[HSE06] InP (indium monophosphide), Ba incorporated on the In sublattice (Ba_In): nearest-neighbour Ba–P distance, charge state +1 = 2.96 Å, magnitude of the Ba displacement from its lattice site for defect charge +1 = 1.19 Å, nearest-neighbour Ba–P distance, charge state 0 = 2.88 Å, magnitude of the Ba displacement from its lattice site for defect charge 0 = 1.02 Å, nearest-neighbour Ba–P distance, charge state -1 = 2.90 Å, magnitude of the Ba displacement from its lattice site for defect charge -1 = 0.84 Å